| formula | case | method | remark | preferred charge state for a Fermi level at the valence band top of amorphous In2O3 [e] | stable charge state with the Fermi level at the conduction band minimum of a-In2O3 [e] |
|---|---|---|---|---|---|
| silicon on the indium site with added hydrogen near the interface of a-HfO2 on a-In2O3 | 3.1 Å into the amorphous In2O3 from interface 1 | DFT-HSE06 | one site in one model; shallow levels aren't counted; includes a wider rearrangement of the stack | 4 | 2 |